Computed values

4H-SiC covered by a-Y0.5Zr0.5O1.27N0.32 was studied in r²SCAN with hybrid band edges (remark: a learned potential made the glass; this method failed a lab check: barrier for electrons), where its conduction band offset ΔE_c (positive if lower in 4H-SiC) equals -0.054 eV.

a BaSi6 contact to Si(001), with Al segregated at the interface was studied in r²SCAN with HSE06 band edges (remark: this method failed its lab check), where its E_c − E_F at the interface equals 0.78 eV and its E_F − E_v at the interface equals 0.34 eV.

Bi(0001) on YOF(0001) (rhombohedral oxyfluoride structure) was studied in r²SCAN+rVV10 (remark: this method failed a lab check: a work of adhesion's change between two substrates), where its work of separation W_sep equals 0.24 J m⁻² and its W_adh (upper limit 2 × metal surface energy) equals 0.24 J m⁻².

Within r²SCAN+rVV10, TaN(100)/1L-ZrS2 is found to have an unrelaxed W_sep of 2.146 J m⁻², a height of the monolayer above the substrate surface of 2.488 angstrom, a WF of the contact of 3.133 eV and a VL shift on addition of the two-dimensional layer of 2.064 eV.

P-4m2 AlInP2(100) [zincblende (110)] covered by Fm-3m Ag(110) was studied in r²SCAN+rVV10, where its minimum distance across the interface d_min equals 2.49 angstrom and its interface dipole potential equals -0.61 eV.

Sc in place of Ni at the interface of NiGe(010) on Ge(001) (1.55×10¹⁴ per cm²) was studied in r2SCAN (remark: another sort of site lies lower; the Fermi level reaches a band edge; a lone dopant may differ; an idealized interface; this method failed its lab check), where its electron Schottky barrier height shift, doped minus undoped equals -0.14 eV.

PdSn3 on Si(001) was studied in r2SCAN, where its γ_int equals 0.58 J m⁻².

Within r²SCAN+rVV10, C2/c Nb2O5(100) covered by P6/mmm YSi2(10-11) (remark: this method failed a lab check: work of separation) is found to have a work of separation W_sep of 1.07 J m⁻².

Within r²SCAN+rVV10, Fm-3m MgSe(100) covered by P6_3/mcm Zr5Si3(10-10) (remark: this method failed a lab check: work of separation) is found to have a work of separation W_sep of 1.72 J m⁻².

Within r2SCAN, an Er3Si5 contact to InGaP2(110) is found to have a γ_int of -0.19 J m⁻².

Within r²SCAN+rVV10, Fm-3m TaN(100) on Fm-3m ErAs(100) is found to have a work of separation W_sep of 1.17 J m⁻², a minimum distance across the interface d_min of 2.48 angstrom and a contact potential difference of -0.90 eV.

an AuPb3 contact to 3C-SiC(001) was studied in r2SCAN, where its γ_int equals 1.62 J m⁻².

P-3m1 CaMg2N2(10-11) covered by C2/c SrSiO3(10-1) was studied in r²SCAN+rVV10, where its work of separation W_sep equals 0.69 J m⁻², its minimum distance across the interface d_min equals 2.18 angstrom and its interface dipole potential equals -0.01 eV.

GaN covered by a-Ba0.8Be0.2O was studied in r²SCAN with hybrid band edges (remark: a learned potential made the glass), where its valence band offset ΔE_v (positive if lower in Ba0.8Be0.2O) equals -0.133 eV.

AgMg(110)/MoB2(01−12) was studied in r²SCAN+rVV10, where its work of separation W_sep equals 2.58 J m⁻², its W_adh (upper limit 2 × metal surface energy) equals 2.18 J m⁻², its contact angle equals 0 deg and its interfacial spacing d equals 1.75 angstrom.

Nb2CS2/1L-α-In2Se3 (tetrahedral In down) was studied in r²SCAN+rVV10 with HSE06 band edges (remark: this method failed a lab check: a barrier's change between two contacts, against spectra), where its E_c − E_F at the interface equals 1.314 eV and its E_F − E_v at the interface equals 0.224 eV.